Simulation summary

| crystal | space group | system | theory | result |
|---|---|---|---|---|
| PbSi2C3 | Imm2 | +1.6% uniaxial strain along [010] | DFT-PBE | energy relative to the unstrained cell 3.242 meV/atom; uniaxial stress, positive in tension 5.162 GPa |
| Hg<sub>3</sub>AsSe<sub>4</sub>I | No. 186 | [1-100]–[11-20] shear strain: +3.38% | MACE-MPA-0+D3(BJ) (machine-learned potential) | energy relative to the unstrained cell 1.620 meV/atom; shear stress 0.525 GPa |